DFT results

| Compound | Symmetry | Theory | Refractive index at 589 nm (E ⊥ c) | Refractive index n_c at 589 nm | lab value |
|---|---|---|---|---|---|
| CdCl2 | No. 164 | r2SCAN+rVV10 shifted to the HSE06 gap | 1.89 | 1.85 | CdCl2 (R-3m): refractive index 1.85 (at 589 nm, middle principal value), refractive index 1.714 (at 589 nm, least principal value) |
| CeCl8Co2Cs | No. 148 | r2SCAN+U+rVV10 shifted to the HSE06 gap | 1.67 | 1.69 | - |